Computed values

Crystal; Symmetry; Theory; Result
NaMgPdAgSb2; R3m; r2SCAN+rVV10; "polarised reflectance contrast ΔR at 633 nm 3 points; CIELAB a* − b* 39"
cubic Mg3WON3; Pm-3m; DFT (r2SCAN); "polarised reflectance contrast ΔR at 633 nm 0 points; average interband ε_2 from 800 to 2500 nm 0.5; average C_abs/V of a small sphere in water (λ = 700–1350 nm) 35.8 μm² per μm³; average C_abs/V of a small sphere in water (λ = 400–700 nm) 6.2 μm² per μm³"